wurtzite AlN with Gd on 16.7% of the cation sites ((0001) film at +3% biaxial strain, one quasi-random Al40Gd8N48 cell) was studied in r2SCAN+rVV10 (remark: not checked against measurements), where its static dielectric tensor component ε11 = ε22 at constant strain (3 ∥ c) equals 9.99 and its εzz (static, z ∥ c) at constant strain equals 12.22.
wurtzite AlN with Ca on 25% of the cation sites and Ti on 25% of the cation sites (stress-free, one quasi-random Al24Ca12Ti12N48 cell) was studied in r²SCAN, where its static dielectric tensor component ε11 = ε22 at constant strain (3 ∥ c) equals 11.03 and its εzz (static, z ∥ c) at constant strain equals 13.46.
wurtzite Al0.75Sc0.25N with 16.7% La on the cation sublattice ((0001) growth plane, -3% biaxial strain, disorder represented by a single quasi-random Al28Sc12La8N48 supercell) was studied in GGA-PBEsol (remark: not checked against measurements), where its static dielectric tensor component ε11 = ε22 at constant strain (3 ∥ c) equals 13.93 and its εzz (static, z ∥ c) at constant strain equals 16.08.
Within DFT-LDA, wurtzite Al0.67Sc0.33N with Ga on 16.7% of the cation sites ((0001) film at -2% biaxial strain, one quasi-random Al24Sc16Ga8N48 cell) (remark: not checked against measurements) is found to have a static dielectric tensor component ε11 = ε22 at constant strain (3 ∥ c) of 9.90 and an εzz (static, z ∥ c) at constant strain of 12.21.